Calculated properties

β-Si$_{3}$N$_{4}$, Al-B pair (Al$_\text{Si}$–B$_\text{Si}$) by PBE0 (remark: the host may rearrange around Al_Si–B_Si(+1)) -> trap level E$_{t}$ − E$_{v}$ (+1/0) 0.57 eV
Ag$_{2}$RuO$_{2}$F$_{4}$ [C2/m], (001) face, outermost layer O, subsurface Ag, from the bulk band edges by HSE06 -> VBM depth below vacuum 7.24 eV
CaGeSiO5 [C2/c], N on O's site, site 8f at 0.19 0.43 0.91, in the growth that favours it most by r²SCAN with HSE06 band edges -> formation energy (E$_{F}$ = E$_{g}$/2) 2.90 eV
SrMgF4 [Cmcm], (100) surface, ending in SrMgF4 over SrMgF4, from the bulk band edges by r2SCAN -> CBM depth below vacuum 0.19 eV
nickel oxide Ni$_{3}$O$_{4}$ [Cmmm], (111) face, outermost layer O, subsurface O and 2 Ni, from the bulk band edges by HSE06 -> CBM depth below vacuum 5.10 eV
α-Al$_{2}$O$_{3}$ [R$\bar{3}$c], C-F pair (C$_\text{Al}$–F$_\text{O}$) by HSE06 (remark: C_Al–F_O(-3) has rearranged away from the named sites; C_Al–F_O can rearrange into a lower defect) -> total spin moment for q = -3 1 μ_B
zinc-blende ZnS [F-43m], Al on Zn's site, in the growth that favours it most by r²SCAN with HSE06 band edges (remark: further charges may be stable) -> formation energy (charge +1, Fermi level at VBM) -1.99 eV, formation energy (charge 0, Fermi level at VBM) 1.34 eV, formation energy (charge -1, Fermi level at VBM) 5.45 eV
scheelite-type HfGeO$_{4}$, Nb on the Hf site by r²SCAN with HSE06 band edges -> zero-phonon line energy E$_{ZPL}$ for capture of a hole by the defect with charge 0 3.55 eV, reorganization energy for hole capture by the q = 0 defect 0.87 eV, ⟨ħω⟩ (h⁺ capture, initial q = 0) 73 meV, Huang–Rhys factor (lower bound) for hole capture in the 0 charge state 12.0, ΔE$_{b}$ (classical, nonradiative hole capture, q = 0) 2.06 eV, emission maximum assuming radiative hole capture by a center of charge 0 2.68 eV